Simulation summary

DFT (r2SCAN) predicts that hexagonal Au₅W (P6̄2m) has a lattice parameter a of 4.968 Å, a length of lattice vector c of 4.797 Å, a D_calc of 18.93 g cm⁻³, an average nearest-neighbour interatomic distance of 2.808 Å, a shortest bond length from Au to its first coordination sphere of 2.747 Å and a longest Au–neighbour distance in the first coordination sphere of 2.935 Å.